First-principles data

PET-OMat-S+D3(BJ) (machine-learned potential) run on Mo4S3Se3Te2 [P3m1] finished: bulk modulus B = 55 GPa
SevenNet-l3i5 (machine-learned potential) run on Pt2Ni2GeSi [Cm] (remark: doubtful: it relaxed to a cell whose proportions differ from the given one's by over 8%) finished: bulk modulus B = 162 GPa